Simulation summary

## amorphous Al2O3 with 7.2 OH per nm², carrying the product of O-H* + RuO4 → O-RuO3(OH)*, H2 adsorbed, 1.11 nm² surface unit cell
transition-state theory on rev-vdW-DF2//r2SCAN+rVV10 results
remark: not checked against measurements; one patch of a glass that a learned potential made; the slab has a lower form
Arrhenius Ea for molecular desorption at 250 °C: 0.02 eV
log10[k_des,mol (s⁻¹)] at 150 °C: 12.8
log10[k_des,mol (s⁻¹)] at 250 °C: 12.9
log10[k_des,mol (s⁻¹)] at 350 °C: 12.9
log10[k_des,mol (s⁻¹)] at 450 °C: 12.9

## amorphous Si₃N₄ film surface with NH₂ and NH site densities of 4.3 and 4.3 nm⁻², respectively, tricarbonyl(trimethylenemethane)ruthenium adsorbed on a full inhibitor layer of benzotriazole (bound by benzotriazole + NH2* → C6H4N3* + NH3; 3.4 per nm²), less one molecule per cell,, 1.16 nm² surface unit cell
transition-state theory on ωB97M-V//r2SCAN+rVV10 results
remark: not checked against measurements; one patch of a glass that a learned potential made; the slab has a lower form; with estimated vibrations
Arrhenius Ea for molecular desorption at 250 °C: 0.71 eV
log10[k_des,mol (s⁻¹)] at 150 °C: 9.1
log10[k_des,mol (s⁻¹)] at 250 °C: 10.7
log10[k_des,mol (s⁻¹)] at 350 °C: 11.8

## OH-terminated amorphous HfO₂ (6.7 OH nm⁻²), pyrrole adsorbed, 1.19 nm² surface unit cell
transition-state theory on r2SCAN+rVV10 results
remark: not checked against measurements; one patch of a glass that a learned potential made
Arrhenius Ea for molecular desorption at 250 °C: 0.77 eV
log10 A (s⁻¹), molecular desorption, 250 °C: 16.6
log10[k_des,mol (s⁻¹)] at 150 °C: 7.4
log10[k_des,mol (s⁻¹)] at 250 °C: 9.2
log10[k_des,mol (s⁻¹)] at 350 °C: 10.4
log10[k_des,mol (s⁻¹)] at 450 °C: 11.2

## OH-terminated amorphous TiO₂ (4.1 OH nm⁻²), (cyclopentadienyl)trimethoxohafnium adsorbed, 1.46 nm² surface unit cell
transition-state theory on HSE06-D3(BJ)//r2SCAN+rVV10 results
remark: not checked against measurements; one patch of a glass that a learned potential made
Arrhenius Ea for molecular desorption at 250 °C: 2.10 eV
log10[k_des,mol (s⁻¹)] at 150 °C: -1.2
log10[k_des,mol (s⁻¹)] at 250 °C: 3.6
log10[k_des,mol (s⁻¹)] at 350 °C: 6.8
log10[k_des,mol (s⁻¹)] at 450 °C: 9.2

## methylated a-SiO₂ (SiOCH model) with 2.8 Si-CH₃ and 1.4 OH per nm², (1-ethyl-1,4-cyclohexadiene)(ethylbenzene)ruthenium adsorbed, 1.45 nm² surface unit cell
transition-state theory on HSE06-D3(BJ)//r2SCAN+rVV10 results
remark: not checked against measurements; one patch of a glass that a learned potential made; the slab may have a lower form
Arrhenius Ea for molecular desorption at 250 °C: 0.88 eV
log10[k_des,mol (s⁻¹)] at 150 °C: 7.9
log10[k_des,mol (s⁻¹)] at 250 °C: 9.9
log10[k_des,mol (s⁻¹)] at 350 °C: 11.2
log10[k_des,mol (s⁻¹)] at 450 °C: 12.2

## bare (110) face of tungsten, pentakis(dimethylamido)tantalum adsorbed on a full inhibitor layer of butanethiol (bound by BuSH → C4H9* + S* + ½ H2; 2.7 per nm²), less one molecule per cell,, 1.48 nm² surface unit cell
transition-state theory on rev-vdW-DF2//r2SCAN+rVV10 results
remark: not checked against measurements; the inhibitors move aside, over an unknown barrier; with estimated vibrations
Arrhenius Ea for molecular desorption at 250 °C: 0.97 eV
log10[k_des,mol (s⁻¹)] at 150 °C: 8.0
log10[k_des,mol (s⁻¹)] at 250 °C: 10.3
log10[k_des,mol (s⁻¹)] at 350 °C: 11.7

## bare (0001) face of ruthenium, HfCl4 adsorbed on a full inhibitor layer of trimethoxy(propyl)silane (bound by Si(nPr)(OMe)3 → SiC6H15O3* + ½ H2; 1.9 per nm²), 1.57 nm² surface unit cell
transition-state theory on optB88-vdW//r2SCAN+rVV10 results
remark: not checked against measurements; with estimated vibrations
Arrhenius Ea for molecular desorption at 250 °C: 0.93 eV
log10[k_des,mol (s⁻¹)] at 150 °C: 5.9
log10[k_des,mol (s⁻¹)] at 250 °C: 8.0
log10[k_des,mol (s⁻¹)] at 350 °C: 9.4

## AlN(0001) fully covered by NH₂ and NH₃ in a 3:1 ratio, one per top Al site, MoF6 adsorbed, 1.00 nm² surface unit cell
transition-state theory on ωB97M-V//r2SCAN+rVV10 results
remark: not checked against measurements; includes a surface proton's move; the polar slab has an unscreened field
Arrhenius Ea for molecular desorption at 250 °C: 1.38 eV
log10[k_des,mol (s⁻¹)] at 150 °C: 2.9
log10[k_des,mol (s⁻¹)] at 250 °C: 6.0
log10[k_des,mol (s⁻¹)] at 350 °C: 8.2
log10[k_des,mol (s⁻¹)] at 450 °C: 9.7

## clean (001) surface of C54-TiSi₂, HfCl4 adsorbed on a full inhibitor layer of ethanol (bound by EtOH → C2H5O* + H*; 5.1 per nm²), less one molecule per cell,, 1.57 nm² surface unit cell
transition-state theory on r2SCAN+rVV10 results
remark: not checked against measurements; the slab has a lower form; with estimated vibrations
Arrhenius Ea for molecular desorption at 250 °C: 0.45 eV
log10 A (s⁻¹), molecular desorption, 250 °C: 16.5
log10[k_des,mol (s⁻¹)] at 150 °C: 11.0
log10[k_des,mol (s⁻¹)] at 250 °C: 12.1
log10[k_des,mol (s⁻¹)] at 350 °C: 12.8

## Cu₂O(100) with a bridging OH density of 5.6 nm⁻², as a model of the native oxide on Cu, aniline adsorbed, 1.43 nm² surface unit cell
transition-state theory on r2SCAN+rVV10 results
remark: not checked against measurements
Arrhenius Ea for molecular desorption at 250 °C: 0.80 eV
log10 A (s⁻¹), molecular desorption, 250 °C: 17.4
log10[k_des,mol (s⁻¹)] at 150 °C: 7.9
log10[k_des,mol (s⁻¹)] at 250 °C: 9.7
log10[k_des,mol (s⁻¹)] at 350 °C: 10.9
log10[k_des,mol (s⁻¹)] at 450 °C: 11.8

## TiN(111) ending in a complete oxygen layer at the would-be nitrogen sites, with every third O atom bonded to H, 3-hexyne adsorbed, 0.93 nm² surface unit cell
transition-state theory on rev-vdW-DF2//r2SCAN+rVV10 results
remark: not checked against measurements
Arrhenius Ea for molecular desorption at 250 °C: 0.69 eV
log10[k_des,mol (s⁻¹)] at 150 °C: 9.1
log10[k_des,mol (s⁻¹)] at 250 °C: 10.7
log10[k_des,mol (s⁻¹)] at 350 °C: 11.7
log10[k_des,mol (s⁻¹)] at 450 °C: 12.4

## disordered RuO2 layer on Ru(0001), with 3.8 OH per nm² (a model of ruthenium's native oxide), HfCl4 adsorbed on a full inhibitor layer of acetylacetone (enol) (bound by Hacac + OH* → C5H7O2* + H2O; 2.5 per nm²), 1.57 nm² cell
transition-state theory on optB88-vdW//r2SCAN+rVV10 results
remark: not checked against measurements; its electronic state is in doubt; one patch of a glass that a learned potential made; with estimated vibrations
Arrhenius Ea for molecular desorption at 250 °C: 1.66 eV
log10[k_des,mol (s⁻¹)] at 150 °C: -1.1
log10[k_des,mol (s⁻¹)] at 250 °C: 2.7
log10[k_des,mol (s⁻¹)] at 350 °C: 5.3

## Si(100)-(2×1), with one H on each dimer atom, carrying the product of Si-H* + RuCpEt(CO)2 → Si-RuEt(CO)2* + CpH, H2 adsorbed, 1.18 nm² surface unit cell
transition-state theory on r2SCAN+rVV10 results
remark: not checked against measurements; includes a rearrangement of the surface
Arrhenius Ea for molecular desorption at 250 °C: 0.73 eV
log10 A (s⁻¹), molecular desorption, 250 °C: 15.3
log10[k_des,mol (s⁻¹)] at 150 °C: 6.6
log10[k_des,mol (s⁻¹)] at 250 °C: 8.3
log10[k_des,mol (s⁻¹)] at 350 °C: 9.4
log10[k_des,mol (s⁻¹)] at 450 °C: 10.2

## bare (110) face of molybdenum, HfCl4 adsorbed on a full inhibitor layer of aniline (bound by aniline → C6H6N* + ½ H2; 2.6 per nm²), less one molecule per cell,, 1.54 nm² surface unit cell
transition-state theory on rev-vdW-DF2//r2SCAN+rVV10 results
remark: not checked against measurements; with estimated vibrations
Arrhenius Ea for molecular desorption at 250 °C: 2.42 eV
log10[k_des,mol (s⁻¹)] at 150 °C: -11.7
log10[k_des,mol (s⁻¹)] at 250 °C: -6.2
log10[k_des,mol (s⁻¹)] at 350 °C: -2.4

## amorphous MoO₃ with an OH density of 4.1 nm⁻², as a model of native Mo oxide, ethanol adsorbed, 1.46 nm² surface unit cell
transition-state theory on rev-vdW-DF2//r2SCAN+rVV10 results
remark: not checked against measurements; one patch of a glass that a learned potential made
Arrhenius Ea for molecular desorption at 250 °C: 0.99 eV
log10[k_des,mol (s⁻¹)] at 150 °C: 5.3
log10[k_des,mol (s⁻¹)] at 250 °C: 7.5
log10[k_des,mol (s⁻¹)] at 350 °C: 9.1
log10[k_des,mol (s⁻¹)] at 450 °C: 10.1

## bare (0001) face of cobalt, HfCl4 adsorbed on a full inhibitor layer of bis(dimethylamino)dimethylsilane (bound by SiMe2(NMe2)2 → SiC6H17N2* + ½ H2; 0.7 per nm²), 1.47 nm² surface unit cell
transition-state theory on r2SCAN+rVV10 results
remark: not checked against measurements; with estimated vibrations
Arrhenius Ea for molecular desorption at 250 °C: 2.34 eV
log10 A (s⁻¹), molecular desorption, 250 °C: 17.5
log10[k_des,mol (s⁻¹)] at 150 °C: -10.3
log10[k_des,mol (s⁻¹)] at 250 °C: -5.0
log10[k_des,mol (s⁻¹)] at 350 °C: -1.4